Relaxed structures from a DFT study of Cl substituting for Si at the metastable form of the coincidence interface of C54 TiSi2(001) with N-terminated TiN(111)

They can include metastable forms and reference structures, such as a clean host or a free molecule. Learned potentials proposed many of the starting structures, and made any amorphous part.

A slab (N76Si80Ti97), relaxed in r2SCAN with the first 59 atoms held:
253
Lattice="11.873 4.1324 0 2.3153 12.3972 0 0 0 33.23" pbc="T T F"
Ti 6.681 12.847 12.448
Ti 1.513 0.639 12.522
Ti 5.979 2.877 12.541
Ti 7.616 5.262 12.514
Ti 4.733 5.464 12.549
Ti 12.098 7.407 12.549
Ti 9.21 7.651 12.517
Ti 6.356 7.856 12.505
Ti 3.435 8.077 12.505
Ti 7.928 10.238 12.548
Ti 5.11 10.427 12.481
Ti 3.102 3.053 12.57
Ti 10.534 5.026 12.566
Ti 1.791 5.681 12.616
Ti 10.799 10.035 12.579
Ti 2.23 10.663 12.608
Ti 12.423 12.433 12.615
Ti 9.538 12.677 12.582
Ti 11.206 15.053 12.567
N 4.486 2.087 13.59
N 1.609 2.26 13.645
N 10.602 6.675 13.614
N 7.726 6.929 13.596
N 1.984 7.333 13.628
N 6.113 4.529 13.705
N 6.452 9.472 13.668
N 5.291 12.108 13.702
N 9.004 4.4 13.827
N 9.258 9.31 13.815
N 3.703 9.65 13.781
N 10.833 11.763 13.75
N 7.948 11.984 13.769
N 2.391 12.278 13.806
N 9.711 14.342 13.759
N 12.093 9.033 13.856
N 12.606 14.183 13.867
N 3.217 4.712 14.22
N 4.814 7.095 14.188
Si 4.128 8.533 15.147
Ti 4.155 11.219 15.131
Si 6.618 12.36 15.052
Ti 9.077 11.016 15.167
Si 8.97 5.514 15.3
Ti 6.744 7.011 15.324
Ti 11.276 15.274 15.314
Si 1.839 1.852 15.378
Ti 4.311 2.91 15.352
Si 6.627 4.293 15.409
Si 4.253 5.746 15.351
Ti 11.431 7.12 15.373
Si 9.136 8.355 15.383
Si 6.536 9.832 15.397
Si 11.361 12.067 15.446
Si 13.204 13.62 15.448
Si 9.004 14.188 15.393
Si 11.645 4.557 15.455
Ti 1.834 7.019 15.526
Si 11.561 9.672 15.485
Si 1.997 4.238 15.583
N 4.492 2.131 6.512
N 1.606 2.35 6.519
N 8.991 4.295 6.523
N 6.107 4.516 6.523
N 3.222 4.738 6.53
N 10.604 6.695 6.522
N 7.722 6.906 6.512
N 4.834 7.121 6.518
N 1.954 7.342 6.542
N 12.217 9.093 6.538
N 9.342 9.304 6.518
N 6.456 9.517 6.503
N 3.566 9.732 6.517
N 10.96 11.694 6.539
N 8.079 11.915 6.509
N 5.188 12.133 6.5
N 2.306 12.348 6.519
N 12.568 14.083 6.536
N 9.697 14.304 6.526
Ti 2.987 1.401 7.331
Ti 11.981 5.747 7.349
Ti 9.1 5.964 7.343
Ti 6.218 6.186 7.341
Ti 7.836 8.576 7.332
Ti 4.951 8.792 7.333
Ti 9.45 10.969 7.347
Ti 6.569 11.188 7.317
Ti 3.688 11.401 7.332
Ti 8.185 13.583 7.337
Ti 7.484 3.576 7.351
Ti 4.6 3.794 7.351
Ti 1.721 4.011 7.361
Ti 3.334 6.402 7.363
Ti 10.717 8.356 7.354
Ti 2.071 9.008 7.37
Ti 12.33 10.752 7.383
Ti 11.067 13.358 7.368
Ti 12.682 15.75 7.355
N 1.493 0.676 8.874
N 5.998 2.849 8.875
N 3.106 3.077 8.881
N 10.494 5.024 8.886
N 7.62 5.236 8.879
N 4.72 5.457 8.894
N 1.838 5.677 8.906
N 12.101 7.426 8.885
N 9.222 7.637 8.881
N 6.335 7.842 8.867
N 3.453 8.063 8.886
N 10.834 10.031 8.91
N 7.962 10.245 8.867
N 5.069 10.464 8.857
N 2.19 10.673 8.89
N 12.447 12.419 8.912
N 9.579 12.639 8.891
N 6.693 12.863 8.865
N 11.199 15.028 8.9
Ti 4.495 2.158 10.019
Ti 1.605 2.348 10.042
Ti 9 4.295 10.034
Ti 10.61 6.686 10.038
Ti 7.711 6.892 10.024
Ti 4.83 7.116 10.023
Ti 9.339 9.3 10.03
Ti 6.451 9.513 10.017
Ti 3.571 9.724 10.035
Ti 8.079 11.912 10.007
Ti 5.183 12.124 9.986
Ti 9.697 14.315 10.037
Ti 6.108 4.52 10.07
Ti 3.227 4.74 10.069
Ti 1.955 7.325 10.096
Ti 12.222 9.089 10.064
Ti 10.96 11.697 10.091
Ti 2.311 12.333 10.059
Ti 12.584 14.076 10.069
N 6.578 11.177 11.228
N 2.993 1.411 11.26
N 7.504 3.576 11.298
N 4.599 3.806 11.309
N 1.728 4.014 11.32
N 12.001 5.738 11.29
N 9.12 5.966 11.294
N 6.207 6.178 11.291
N 3.331 6.391 11.327
N 10.718 8.375 11.298
N 7.827 8.576 11.267
N 4.96 8.772 11.255
N 2.069 9.005 11.328
N 9.432 10.984 11.322
N 3.706 11.385 11.295
N 11.064 13.374 11.332
N 8.192 13.595 11.263
N 12.706 15.745 11.327
N 12.322 10.753 11.353
Ti 3.027 9.07 17.396
Ti 7.821 9.08 17.439
Si 7.786 11.799 17.416
Ti 5.476 13.244 17.376
Ti 10.166 13.195 17.435
Si 7.796 3.526 17.528
Ti 5.461 4.996 17.477
Ti 10.217 4.958 17.474
Si 3.154 6.351 17.548
Si 7.917 6.387 17.545
Si 5.436 7.732 17.487
Si 10.209 10.429 17.539
Si 5.454 10.583 17.477
Si 3.005 11.789 17.486
Si 12.577 14.677 17.522
Si 5.495 2.232 17.569
Si 0.785 2.258 17.628
Si 3.119 3.582 17.587
Si 10.184 7.667 17.596
Ti 12.631 9.085 17.65
Si 12.51 11.763 17.69
Si 3.093 2.175 19.63
Si 5.475 3.581 19.639
Ti 7.861 4.934 19.627
Si 5.47 6.383 19.625
Si 7.833 7.715 19.638
Ti 5.446 9.126 19.6
Si 3.137 10.474 19.627
Si 7.872 10.496 19.608
Si 5.382 11.842 19.607
Ti 7.806 13.192 19.627
Si 10.212 14.59 19.645
Ti 0.718 0.795 19.692
Si 0.676 3.543 19.746
Si 10.181 3.578 19.656
Ti 3.084 4.991 19.655
Si 10.261 6.341 19.689
Si 3.053 7.72 19.652
Ti 10.214 9.091 19.718
Si 12.607 10.491 19.749
Si 10.143 11.812 19.651
Ti 12.564 13.25 19.671
Si 4.163 4.106 21.644
Si 6.771 5.798 21.621
Si 6.69 8.489 21.709
Si 6.56 13.861 21.72
Ti 6.672 2.951 21.8
Si 9.065 4.247 21.784
Si 1.888 5.661 21.817
Ti 4.284 6.989 21.82
Ti 9.04 7.054 21.833
Si 1.932 8.444 21.793
Si 4.25 9.75 21.816
Ti 11.36 11.142 21.839
Ti 6.636 11.166 21.763
Si 9.043 12.579 21.821
Si 11.335 13.858 21.814
Ti 13.765 15.278 21.751
Ti 1.901 2.9 21.852
Si 11.388 5.617 21.868
Si 11.39 8.412 21.89
Si 8.984 9.794 21.875
Si 4.276 12.531 21.862
Si 5.468 4.935 23.346
Ti 6.643 7.049 23.816
Si 1.892 1.546 23.947
Ti 4.191 2.842 23.881
Si 11.361 4.193 23.907
Si 8.883 5.558 23.878
Si 4.486 8.37 23.921
Si 6.629 9.686 23.947
Si 11.722 9.659 23.949
Si 11.531 12.472 23.925
Si 6.685 12.64 23.889
Si 8.802 14.01 23.898
Si 13.668 13.95 23.872
Si 2.118 4.527 23.988
Ti 1.946 7.134 23.97
Si 8.813 8.432 23.983
Ti 4.311 11.145 24.048
Ti 11.426 15.202 23.963
Ti 11.353 6.971 24.065
Ti 8.943 11.219 24.081
Ti 6.955 4.015 25.196
Ti 4.105 5.587 25.399
Si 3.249 9.291 25.677
Si 10.151 9.395 25.677
Si 10.069 13.138 25.662
Si 0.702 0.677 25.811
Si 6.625 11.193 25.765
Si 7.754 6.308 25.945
Ti 9.953 4.722 25.989
Si 2.675 3.561 26.15
Ti 12.648 13.218 26.055
Ti 5.555 13.45 26.061
Si 9.931 7.208 26.278
Si 4.908 3.056 26.403
Si 2.427 7.166 26.517
Si 10.945 15.069 26.668

A slab (ClN76Si79Ti97), relaxed in r2SCAN with the first 59 atoms held:
253
Lattice="11.873 4.1324 0 2.3153 12.3972 0 0 0 33.23" pbc="T T F"
Ti 6.681 12.847 12.448
Ti 1.513 0.639 12.522
Ti 5.979 2.877 12.541
Ti 7.616 5.262 12.514
Ti 4.733 5.464 12.549
Ti 12.098 7.407 12.549
Ti 9.21 7.651 12.517
Ti 6.356 7.856 12.505
Ti 3.435 8.077 12.505
Ti 7.928 10.238 12.548
Ti 5.11 10.427 12.481
Ti 3.102 3.053 12.57
Ti 10.534 5.026 12.566
Ti 1.791 5.681 12.616
Ti 10.799 10.035 12.579
Ti 2.23 10.663 12.608
Ti 12.423 12.433 12.615
Ti 9.538 12.677 12.582
Ti 11.206 15.053 12.567
N 4.486 2.087 13.59
N 1.609 2.26 13.645
N 10.602 6.675 13.614
N 7.726 6.929 13.596
N 1.984 7.333 13.628
N 6.113 4.529 13.705
N 6.452 9.472 13.668
N 5.291 12.108 13.702
N 9.004 4.4 13.827
N 9.258 9.31 13.815
N 3.703 9.65 13.781
N 10.833 11.763 13.75
N 7.948 11.984 13.769
N 2.391 12.278 13.806
N 9.711 14.342 13.759
N 12.093 9.033 13.856
N 12.606 14.183 13.867
N 3.217 4.712 14.22
N 4.814 7.095 14.188
Si 4.128 8.533 15.147
Ti 4.155 11.219 15.131
Si 6.618 12.36 15.052
Ti 9.077 11.016 15.167
Si 8.97 5.514 15.3
Ti 6.744 7.011 15.324
Ti 11.276 15.274 15.314
Si 1.839 1.852 15.378
Ti 4.311 2.91 15.352
Si 6.627 4.293 15.409
Si 4.253 5.746 15.351
Ti 11.431 7.12 15.373
Si 9.136 8.355 15.383
Si 6.536 9.832 15.397
Si 11.361 12.067 15.446
Si 13.204 13.62 15.448
Si 9.004 14.188 15.393
Si 11.645 4.557 15.455
Ti 1.834 7.019 15.526
Si 11.561 9.672 15.485
Si 1.997 4.238 15.583
N 4.492 2.131 6.512
N 1.606 2.35 6.52
N 8.991 4.295 6.523
N 6.107 4.516 6.523
N 3.222 4.738 6.53
N 10.604 6.695 6.522
N 7.722 6.906 6.512
N 4.834 7.121 6.518
N 1.954 7.342 6.543
N 12.217 9.093 6.538
N 9.342 9.304 6.518
N 6.456 9.517 6.503
N 3.566 9.732 6.517
N 10.96 11.694 6.539
N 8.079 11.915 6.509
N 5.188 12.133 6.5
N 2.306 12.348 6.519
N 12.568 14.083 6.536
N 9.697 14.304 6.526
Ti 2.987 1.401 7.331
Ti 11.981 5.747 7.349
Ti 9.1 5.964 7.343
Ti 6.218 6.186 7.342
Ti 7.836 8.576 7.332
Ti 4.951 8.792 7.333
Ti 9.45 10.969 7.347
Ti 6.569 11.188 7.318
Ti 3.688 11.401 7.332
Ti 8.185 13.583 7.337
Ti 7.483 3.575 7.351
Ti 4.6 3.795 7.351
Ti 1.721 4.011 7.361
Ti 3.334 6.402 7.363
Ti 10.717 8.356 7.354
Ti 2.071 9.008 7.37
Ti 12.329 10.752 7.383
Ti 11.067 13.358 7.368
Ti 12.682 15.75 7.355
N 1.493 0.676 8.874
N 5.998 2.849 8.875
N 3.105 3.077 8.881
N 10.494 5.024 8.887
N 7.62 5.236 8.88
N 4.72 5.457 8.894
N 1.838 5.677 8.906
N 12.101 7.426 8.885
N 9.222 7.637 8.881
N 6.335 7.842 8.867
N 3.453 8.063 8.886
N 10.834 10.031 8.911
N 7.962 10.245 8.868
N 5.069 10.464 8.857
N 2.19 10.673 8.89
N 12.447 12.419 8.912
N 9.58 12.639 8.891
N 6.693 12.862 8.865
N 11.199 15.027 8.9
Ti 4.495 2.158 10.019
Ti 1.605 2.348 10.042
Ti 9 4.295 10.035
Ti 10.61 6.686 10.038
Ti 7.711 6.893 10.024
Ti 4.83 7.116 10.023
Ti 9.339 9.3 10.03
Ti 6.451 9.513 10.017
Ti 3.571 9.724 10.036
Ti 8.079 11.912 10.008
Ti 5.183 12.124 9.986
Ti 9.697 14.315 10.037
Ti 6.108 4.52 10.07
Ti 3.227 4.74 10.069
Ti 1.955 7.326 10.095
Ti 12.222 9.089 10.064
Ti 10.96 11.697 10.091
Ti 2.311 12.333 10.059
Ti 12.584 14.076 10.069
N 6.578 11.177 11.229
N 2.993 1.411 11.26
N 7.504 3.576 11.299
N 4.599 3.806 11.309
N 1.727 4.014 11.32
N 12.001 5.738 11.29
N 9.12 5.966 11.294
N 6.206 6.178 11.291
N 3.331 6.391 11.328
N 10.719 8.375 11.298
N 7.827 8.576 11.268
N 4.96 8.772 11.255
N 2.069 9.005 11.328
N 9.432 10.984 11.323
N 3.706 11.385 11.295
N 11.063 13.375 11.332
N 8.192 13.595 11.264
N 12.706 15.745 11.328
N 12.322 10.753 11.353
Ti 3.025 9.073 17.382
Ti 7.819 9.079 17.432
Si 7.789 11.804 17.423
Ti 10.167 13.195 17.438
Ti 5.48 13.254 17.388
Si 7.789 3.54 17.536
Ti 5.462 4.988 17.477
Ti 10.215 4.963 17.461
Si 3.152 6.334 17.549
Si 7.916 6.382 17.541
Si 5.428 7.724 17.482
Si 10.206 10.428 17.544
Si 5.457 10.586 17.479
Si 3.012 11.803 17.477
Si 12.569 14.687 17.512
Si 5.502 2.243 17.578
Si 0.791 2.263 17.631
Si 3.116 3.582 17.599
Si 10.186 7.666 17.589
Ti 12.633 9.083 17.653
Si 12.509 11.748 17.693
Si 10.155 3.592 19.631
Ti 7.838 4.964 19.649
Si 5.518 6.376 19.605
Si 3.031 7.738 19.603
Si 7.826 7.708 19.626
Ti 5.442 9.121 19.602
Si 3.117 10.484 19.591
Si 7.869 10.489 19.601
Si 5.385 11.857 19.609
Ti 7.805 13.198 19.638
Ti 12.557 13.258 19.649
Si 10.21 14.601 19.642
Ti 0.723 0.795 19.689
Si 3.123 2.197 19.669
Si 5.452 3.566 19.658
Ti 3.104 4.981 19.688
Si 10.263 6.334 19.669
Ti 10.225 9.073 19.708
Si 10.159 11.809 19.66
Si 0.704 3.538 19.756
Si 12.615 10.479 19.762
Si 9.049 4.28 21.742
Ti 4.269 7.038 21.683
Si 6.663 8.415 21.724
Ti 6.634 11.173 21.746
Ti 13.741 15.302 21.697
Ti 6.667 2.86 21.807
Si 4.329 4.287 21.774
Si 6.631 5.649 21.792
Ti 9.035 7.052 21.786
Si 1.905 8.431 21.775
Si 4.25 9.827 21.767
Si 8.984 9.772 21.806
Si 9.053 12.554 21.825
Si 11.314 13.834 21.811
Si 6.594 13.881 21.78
Ti 1.946 2.927 21.882
Si 1.896 5.64 21.852
Si 11.403 5.655 21.859
Si 11.414 8.407 21.89
Ti 11.383 11.142 21.857
Si 4.285 12.568 21.859
Si 4.274 8.377 23.738
Si 4.22 5.703 23.788
Si 6.757 9.748 23.818
Si 13.627 13.997 23.788
Ti 4.348 2.887 23.909
Si 11.359 4.189 23.86
Si 6.618 4.294 23.927
Si 8.998 5.661 23.869
Si 8.858 8.431 23.906
Si 6.761 12.587 23.944
Ti 11.371 15.3 23.877
Si 1.993 1.554 23.955
Ti 1.948 7.105 23.965
Ti 6.576 7.071 23.955
Si 11.668 9.684 23.972
Ti 4.292 11.135 24.018
Ti 8.977 11.112 24.015
Si 11.384 12.463 24.017
Ti 11.362 7.001 24.076
Si 9.006 13.818 24.148
Si 2.054 4.383 24.18
Si 3.001 9.015 25.637
Si 5.49 8.972 25.748
Si 10.122 9.341 25.718
Si 0.618 0.824 25.759
Ti 5.123 4.889 25.903
Si 7.559 5.677 25.917
Si 6.745 11.062 25.874
Ti 12.369 13.763 25.882
Ti 9.959 4.634 25.981
Si 9.526 7.115 26.038
Ti 7.443 3.099 26.102
Ti 5.422 13.211 26.082
Si 3.011 3.361 26.223
Si 5.121 2.282 26.399
Cl 11.667 15.251 27.732

A slab (N76Si80Ti97), relaxed in r2SCAN with the first 59 atoms held:
253
Lattice="11.873 4.1324 0 2.3153 12.3972 0 0 0 33.23" pbc="T T F"
Ti 6.681 12.847 12.448
Ti 1.513 0.639 12.522
Ti 5.979 2.877 12.541
Ti 7.616 5.262 12.514
Ti 4.733 5.464 12.549
Ti 12.098 7.407 12.549
Ti 9.21 7.651 12.517
Ti 6.356 7.856 12.505
Ti 3.435 8.077 12.505
Ti 7.928 10.238 12.548
Ti 5.11 10.427 12.481
Ti 3.102 3.053 12.57
Ti 10.534 5.026 12.566
Ti 1.791 5.681 12.616
Ti 10.799 10.035 12.579
Ti 2.23 10.663 12.608
Ti 12.423 12.433 12.615
Ti 9.538 12.677 12.582
Ti 11.206 15.053 12.567
N 4.486 2.087 13.59
N 1.609 2.26 13.645
N 10.602 6.675 13.614
N 7.726 6.929 13.596
N 1.984 7.333 13.628
N 6.113 4.529 13.705
N 6.452 9.472 13.668
N 5.291 12.108 13.702
N 9.004 4.4 13.827
N 9.258 9.31 13.815
N 3.703 9.65 13.781
N 10.833 11.763 13.75
N 7.948 11.984 13.769
N 2.391 12.278 13.806
N 9.711 14.342 13.759
N 12.093 9.033 13.856
N 12.606 14.183 13.867
N 3.217 4.712 14.22
N 4.814 7.095 14.188
Si 4.128 8.533 15.147
Ti 4.155 11.219 15.131
Si 6.618 12.36 15.052
Ti 9.077 11.016 15.167
Si 8.97 5.514 15.3
Ti 6.744 7.011 15.324
Ti 11.276 15.274 15.314
Si 1.839 1.852 15.378
Ti 4.311 2.91 15.352
Si 6.627 4.293 15.409
Si 4.253 5.746 15.351
Ti 11.431 7.12 15.373
Si 9.136 8.355 15.383
Si 6.536 9.832 15.397
Si 11.361 12.067 15.446
Si 13.204 13.62 15.448
Si 9.004 14.188 15.393
Si 11.645 4.557 15.455
Ti 1.834 7.019 15.526
Si 11.561 9.672 15.485
Si 1.997 4.238 15.583
N 4.492 2.131 6.512
N 1.606 2.35 6.519
N 8.991 4.295 6.523
N 6.107 4.516 6.523
N 3.222 4.738 6.53
N 10.604 6.695 6.522
N 7.722 6.906 6.512
N 4.834 7.121 6.518
N 1.954 7.342 6.543
N 12.217 9.093 6.538
N 9.342 9.304 6.518
N 6.455 9.517 6.503
N 3.566 9.732 6.517
N 10.96 11.694 6.539
N 8.079 11.915 6.509
N 5.188 12.133 6.5
N 2.306 12.348 6.519
N 12.568 14.083 6.536
N 9.697 14.304 6.526
Ti 2.987 1.402 7.331
Ti 11.981 5.747 7.349
Ti 9.1 5.964 7.343
Ti 6.218 6.186 7.342
Ti 7.836 8.576 7.332
Ti 4.951 8.792 7.333
Ti 9.45 10.969 7.347
Ti 6.569 11.188 7.317
Ti 3.688 11.401 7.332
Ti 8.185 13.583 7.337
Ti 7.483 3.575 7.351
Ti 4.6 3.794 7.351
Ti 1.721 4.011 7.361
Ti 3.334 6.402 7.363
Ti 10.717 8.356 7.354
Ti 2.071 9.008 7.37
Ti 12.329 10.752 7.383
Ti 11.067 13.358 7.368
Ti 12.682 15.75 7.355
N 1.493 0.676 8.874
N 5.998 2.849 8.875
N 3.105 3.077 8.881
N 10.494 5.024 8.886
N 7.62 5.236 8.879
N 4.72 5.457 8.894
N 1.838 5.677 8.906
N 12.101 7.426 8.885
N 9.222 7.637 8.881
N 6.335 7.842 8.867
N 3.452 8.063 8.886
N 10.834 10.031 8.91
N 7.962 10.245 8.867
N 5.069 10.464 8.858
N 2.19 10.673 8.889
N 12.447 12.419 8.912
N 9.579 12.639 8.891
N 6.693 12.862 8.865
N 11.199 15.027 8.9
Ti 4.495 2.157 10.019
Ti 1.605 2.348 10.043
Ti 9 4.295 10.035
Ti 10.61 6.686 10.038
Ti 7.711 6.892 10.023
Ti 4.83 7.116 10.024
Ti 9.339 9.3 10.03
Ti 6.45 9.513 10.016
Ti 3.571 9.724 10.036
Ti 8.079 11.912 10.008
Ti 5.183 12.124 9.986
Ti 9.697 14.315 10.037
Ti 6.108 4.52 10.07
Ti 3.227 4.74 10.069
Ti 1.955 7.326 10.095
Ti 12.222 9.089 10.064
Ti 10.96 11.697 10.091
Ti 2.311 12.333 10.059
Ti 12.584 14.076 10.069
N 6.578 11.177 11.228
N 2.993 1.411 11.26
N 7.504 3.576 11.299
N 4.599 3.806 11.309
N 1.727 4.014 11.32
N 12.001 5.738 11.29
N 9.12 5.966 11.294
N 6.206 6.178 11.291
N 3.331 6.391 11.327
N 10.718 8.375 11.298
N 7.827 8.576 11.267
N 4.96 8.772 11.255
N 2.069 9.005 11.328
N 9.432 10.983 11.322
N 3.706 11.385 11.295
N 11.063 13.374 11.332
N 8.192 13.595 11.264
N 12.706 15.745 11.327
N 12.322 10.753 11.353
Ti 3.026 9.075 17.382
Ti 7.82 9.074 17.431
Si 7.789 11.809 17.409
Ti 10.168 13.205 17.442
Ti 5.481 13.254 17.379
Si 7.787 3.545 17.549
Ti 5.461 4.985 17.483
Ti 10.214 4.957 17.468
Si 7.913 6.369 17.548
Si 5.428 7.724 17.482
Si 10.206 10.432 17.532
Si 5.451 10.577 17.471
Si 3.003 11.796 17.477
Si 12.575 14.685 17.525
Si 0.793 2.263 17.624
Si 5.51 2.253 17.578
Si 3.117 3.584 17.594
Si 3.15 6.335 17.554
Si 10.186 7.658 17.587
Ti 12.631 9.086 17.645
Si 12.514 11.771 17.691
Si 5.516 6.376 19.605
Si 3.023 7.748 19.608
Si 7.834 7.701 19.624
Ti 5.447 9.116 19.603
Si 3.108 10.484 19.597
Si 7.875 10.49 19.579
Si 10.163 11.81 19.631
Si 5.4 11.855 19.584
Ti 7.807 13.198 19.626
Ti 0.727 0.797 19.681
Si 3.139 2.189 19.654
Si 0.702 3.544 19.738
Si 5.451 3.562 19.677
Si 10.153 3.589 19.663
Ti 3.113 4.976 19.689
Ti 7.849 4.957 19.679
Si 10.267 6.33 19.672
Ti 10.22 9.075 19.696
Si 12.595 10.483 19.738
Ti 12.543 13.266 19.675
Si 10.209 14.611 19.672
Ti 4.259 7.028 21.683
Si 6.674 8.386 21.724
Ti 6.627 11.129 21.714
Ti 13.754 15.306 21.733
Si 4.309 1.511 21.777
Ti 1.952 2.917 21.831
Ti 6.663 2.878 21.85
Si 4.318 4.3 21.827
Si 9.063 4.268 21.817
Si 1.871 5.68 21.793
Si 6.617 5.671 21.78
Ti 9.043 7.039 21.787
Si 1.918 8.461 21.788
Si 8.971 9.745 21.8
Si 4.24 9.802 21.768
Ti 11.372 11.167 21.821
Si 4.3 12.508 21.788
Si 9.025 12.518 21.77
Si 11.424 5.664 21.86
Si 11.407 8.416 21.881
Si 11.326 13.881 21.885
Si 4.291 8.354 23.736
Si 2.068 1.431 23.831
Si 6.76 9.696 23.822
Si 6.712 12.478 23.819
Si 11.455 4.24 23.881
Si 6.518 4.428 23.897
Si 4.115 5.707 23.85
Si 9.111 5.695 23.897
Ti 1.915 7.124 23.944
Si 11.614 9.77 23.92
Si 9.032 13.637 23.933
Si 13.627 14.033 23.859
Ti 4.242 2.921 24
Si 1.932 4.441 23.962
Ti 6.628 7.031 23.98
Si 8.878 8.399 23.95
Ti 4.338 11.139 24.042
Ti 8.97 11.062 24.005
Si 11.384 12.463 24.034
Ti 11.353 15.347 24.05
Ti 11.437 7.031 24.115
Si 3.061 8.943 25.664
Si 10.159 9.371 25.718
Ti 6.474 2.771 25.821
Si 5.534 8.76 25.785
Si 0.911 0.987 25.868
Si 2.143 3.137 25.9
Si 7.763 5.113 25.918
Si 6.617 10.947 25.872
Ti 5.794 13.32 25.945
Ti 10.325 4.842 26.007
Ti 5.286 5.364 25.962
Ti 12.443 13.619 25.965
Si 9.484 7.172 26.058
Si 8.751 3.128 26.871
Si 4.252 3.211 26.853
